Calculated properties

r2SCAN+U gives MgFe2(PO4)2 (space group P1) a mean Bader effective charge QB of Mg of 1.78 e, a mean Bader effective charge QB of Fe of 1.52 e, a mean Bader effective charge QB of P of 3.88 e and a mean Bader effective charge QB of O of -1.57 e.